Calculated properties

When TiNb4 in R-3m is calculated with r2SCAN, the mean atomic volume is 17.8 Å³ per atom.
When Cd6S5Se in R3m is calculated with HSE06, the computed band gap is 1.72 eV.
We ran LDA on GaBaSb in P3m1 and found that its K0 is 43 GPa.
When InRu3Mg2 in Cmmm is calculated with RPA@r2SCAN (remark: doubtful: it includes the strain energy of another functional's geometry), the enthalpy of formation is 0.17 eV per atom.
We ran PBEsol on ordered Ta1.5Nb0.5W in P4/mmm and found that its DOS within ~0.2 eV of EF is 0.930 states/eV per atom, its Hill shear modulus is 65.08 GPa, its E_VRH is 178.6 GPa, its elastic stiffness constant C11 is 340.5 GPa, its elastic stiffness constant C12 is 188.4 GPa and its elastic stiffness constant C13 is 178.5 GPa.
When Pd5IrAg2 in P2/m is calculated with PET-OMat-S (machine-learned potential), the K0 is 157 GPa.
We ran PBEsol on In3Al3As2N3Sb in Cm (remark: doubtful: the cell and its end members may not have kept one structure) and found that its In3Al3As5Sb–In3Al3N5Sb mixing energy (Cm endmembers as reference) is 153.1 meV/atom.
We ran PBEsol on V2CuPd5 in I4/mmm and found that its K0 is 202 GPa.